{"formula": "HfMoN2(11-20) slab", "sg": "P-6m2", "case": "3.6 Å film", "xc": "DFT-r2SCAN", "work function Φ [eV]": 3.14}
{"formula": "Pt2Mo-type VNi2(001) slab", "sg": "Immm", "case": "14.8 Å film", "xc": "DFT-PBEsol", "work function Φ [eV]": 4.48}
{"formula": "SrAuSi3(100) slab", "sg": "I4mm", "case": "4.4 Å film", "xc": "DFT (LDA)", "remark": "doubtful", "work function Φ [eV]": 4.04}
{"formula": "TiNbO4", "sg": "Cmmm", "case": "(010) surface, 3.4 Å film", "xc": "WC", "work function Φ [eV]": 5.16}
{"formula": "IrAsI", "sg": "P3m1", "case": "2D sheet, 4 layers", "xc": "DFT-PBE", "remark": "doubtful", "work function Φ [eV]": 4.35}
{"formula": "MgSiTe3", "sg": "R3m", "case": "2D sheet, 1 layer", "xc": "DFT (LDA)", "remark": "doubtful", "work function Φ [eV]": 6.06}
{"formula": "AgBiS(010) slab", "sg": "Pnma", "case": "8.8 Å film", "xc": "DFT-PBEsol", "work function Φ [eV]": 4.52}
{"formula": "Co2NiSi6(100) slab", "sg": "I4/mmm", "case": "3.8 Å film", "xc": "DFT-PBEsol", "work function Φ [eV]": 4.79}